Task: estimate the GGA-PBEsol result for HgSnS2 [P4/mmm, tetragonal] (remark: without LO-TO splitting).
Answer: highest zone-center phonon 207 cm⁻¹

Q: What does PET-MAD-S 1.6 (machine-learned potential) give for GaInNAs [P3m1, trigonal] (remark: without LO-TO splitting)?
A: The highest zone-center phonon is 550 cm⁻¹.

Q: What does MACE-MPA-0+D3(BJ) (machine-learned potential) give for AlIn2GaO6 [R3] (remark: without LO-TO splitting)?
A: The highest zone-center phonon is 646 cm⁻¹.

Q: What does GGA-PBEsol give for anti-CdCl2-type Cs2O [R-3m] (-1.2% biaxial strain in the (0001) plane) (remark: without LO-TO splitting)?
A: The highest zone-center phonon is 297 cm⁻¹.

Q: What does GGA-PBEsol give for CuPt-ordered InP0.5As0.5 (-1% biaxial strain in the (0001) plane) (remark: without LO-TO splitting)?
A: The highest zone-center phonon is 307 cm⁻¹.

Task: estimate the GFN1-xTB (tight binding) result for In4PAs3 [Pmm2] (remark: without LO-TO splitting).
Answer: highest zone-center phonon 327 cm⁻¹

Task: estimate the GGA-PBE result for WTiO4 [I-4m2, tetragonal] (remark: without LO-TO splitting).
Answer: highest zone-center phonon 608 cm⁻¹

Task: estimate the r2SCAN+D3(BJ) result for ordered Sn0.125Si0.875C [P3m1, trigonal] (-3% uniaxial strain along [0001]) (remark: without LO-TO splitting).
Answer: highest zone-center phonon 1012 cm⁻¹